First-principles data

HSE06 on r2SCAN geometries gives the 36 Ga atoms in amorphous ternary oxide containing indium and gallium in a mole ratio of 1 to 1 (defect-free, melt-quenched sample 8) (remark: such values missed their lab check; a learned potential made the glass) an average magnitude of the ⁷¹Ga quadrupole coupling constant C_Q over all Ga atoms of 17.7 MHz, a ⁷¹Ga QCC C_Q (mean magnitude over the 20 atoms with oxygen coordination number 4) of 17.8 MHz and a ⁷¹Ga QCC C_Q (mean magnitude over the 16 atoms with oxygen coordination number 5) of 17.6 MHz. r²SCAN gives the 36 Ga atoms in a-InGaZnO (In:Ga:Zn = 2:3:1) (defect-free, melt-quenched sample 8) (remark: such values missed their lab check; a learned potential made the glass) an average magnitude of the ⁷¹Ga quadrupole coupling constant C_Q over all Ga atoms of 16.8 MHz, a ⁷¹Ga QCC C_Q (mean magnitude over the 20 atoms with oxygen coordination number 4) of 16.9 MHz and a ⁷¹Ga QCC C_Q (mean magnitude over the 16 atoms with oxygen coordination number 5) of 16.8 MHz. r²SCAN predicts that the 6 Ga atoms in a-InGaZnO (In:Ga:Zn = 5:1:6) (defect-free, melt-quenched sample 7) (remark: such values missed their lab check; a learned potential made the glass) has an average magnitude of the ⁷¹Ga quadrupole coupling constant C_Q over all Ga atoms of 12.6 MHz.